Computed values

Compound	Space group	Functional	Wavelength of the dip in R(λ) [nm]	dip reflectivity R_dip [%]
CaLa3Ru	No. 47	r²SCAN	400	49
Ba6Ir2Au	No. 162	r²SCAN	580	34
Ga4Bi3As	No. 215	r²SCAN+rVV10	560	40
Ti2NiIrCu2Al2	P-4m2	r²SCAN	420	43